Computed values

| compound | case | functional | remark | assigned motion's contribution to the vibrational band [%] |
|---|---|---|---|---|
| α-cristobalite SiO2(101) slab bearing 4.9 single silanols (≡Si-OH) per square nanometer of surface | band of the bend of OH bonded to Hf and Zr (one mode per cell) at the reacting site after the step Zr-O-H* + Hf(NMe2)4 → Zr-O-Hf(NMe2)3* + HNMe2 (earlier: ZrCl4 binds at O-H and loses Cl as HCl, then H2O replaces the grafted group's Cl with OH, releasing HCl (three times)), slab model with a cell area of 1.6 nm² | r2SCAN+rVV10 | the product may have lower forms | 71 |